At the PBE+D3(BJ) level, AsPN2Br4 (Cm) shows a mean distance between the Br site and its first-shell neighbors of 2.276 angstrom.